A vanadium-for-Mg substitution in magnesium oxide (MgO) (energetically preferred configuration in each charge state) was studied in r2SCAN (remark: not checked against measurements), where its trace of the relaxation volume tensor for q = +1, EF at the VBM equals 0.5 Å^3 and its relaxation volume ΔV_rel of the +1 charge state, Fermi energy at the conduction band edge equals 10.3 Å^3.

Within r²SCAN (VASP), Mg solute atom at an Cd lattice site near the I2 SF on (0001) of cadmium selenide (CdSe) in #186 (net charge 0 e) is found to have a relaxation volume far from the fault of -5.6 Å^3.